When a (101) film of Co4Fe2CGe2 (about 12 Å thick ({111} on the underlying cubic axes), with Ir for the outermost Co) is calculated with HSE06, the magnetic moment is 0.96 μB per atom.

When the (11-20) surface plane of GaCuMn (P-6m2) (10.2 Å film) is calculated with HSEsol, the magnetic moment is 1.33 μB per atom.

When NiCoPdFeMn2 (I4mm) is calculated with PBEsol, the magnetic moment is 2.07 μB per atom.

We ran r2SCAN on the (001) surface of SrMoF6 (Fm-3m) (13.0 Å film) and found that its magnetic moment is 0.25 μB per atom.

We ran PBEsol on the (100) surface plane of Ni2Co3Fe2 (C2/m) (3.8 Å film) and found that its magnetic moment is 1.79 μB per atom.

We ran r2SCAN on the (110) surface plane of Pt5Fe (P4/mmm) (5.8 Å film) and found that its magnetic moment is 0.70 μB per atom.

When Pb2SnFeO6 (R3) is calculated with r2SCAN, the magnetic moment is 0.40 μB per atom.

When the (110) surface plane of AlFe2Mo (Fm-3m) (8.2 Å film) is calculated with r2SCAN (remark: not the ground state; doubtful), the magnetic moment is 0.75 μB per atom.